Task: estimate the PBEsol on r²SCAN+rVV10 geometries result for a freestanding (110)-oriented tetragonal HfO₂ (P42/nmc) thin film with a thickness of 6 cation layers (hkl in the 3.6 × 3.6 × 5.2 Å cell setting, 2 NH₃/26 Å² adsorbed on each face) (remark: not checked against measurements; it may have no barrier to the lower form; sensitive to the arrangement of H; only metastable).
Answer: absolute electrostatic potential energy difference between the vacuum regions on either side of the slab 0.02 eV

Q: What does PBEsol on rescaled r²SCAN geometries give for a freestanding 2.99-nm-thick (111)-oriented thin film of Hf1 N1 in Fm3̄m (23 atomic planes, both outermost planes Hf, [101̄] transport at 300 K) (remark: not checked against measurements; a slightly lower magnetic state may exist)?
A: The ballistic conductance per unit width at E − EF = -0.2 eV is 25.6 G₀/nm, the ballistic conductance per unit width at E − EF = -0.1 eV is 26.4 G₀/nm, the ballistic conductance per unit width at E − EF = +0.1 eV is 27.1 G₀/nm and the ballistic conductance per unit width at E − EF = +0.2 eV is 28.1 G₀/nm.

Task: estimate the rev-vdW-DF2 result for the decomposition of adsorbed SiIN(C(CH₃)(NCH(CH₃)₂))(CH(CH₃)₂) to adsorbed SiN(C(CH₃)(NCH(CH₃)₂))(CH(CH₃)₂) and an adsorbed iodine atom on the Co/Si-terminated (110) surface of CoSi₂ (remark: the barrier may be too low, as DFT didn't follow the whole path).
Answer: d(Si–I) at the transition state for the bond being cleaved 3.39 Å, ν_imag of the transition state (magnitude, slab frozen) 20 cm⁻¹, net Bader charge on the adsorbate in the activated complex -0.32 e and ΔZPE‡ (forward) -0.03 eV

Q: What does transition-state theory with Eckart tunneling on ωB97M-V//ωB97X-D3(BJ) give for the gas-phase abstraction Pt(MeCp)(CH3)3 + H → Pt(cyclo[C(CH2)CHCHCHCH])(CH3)3 + H2 (remark: not checked against measurements)?
A: The log10 k_HPL at 400 °C (k in cm³/molecule/s) is -12.5.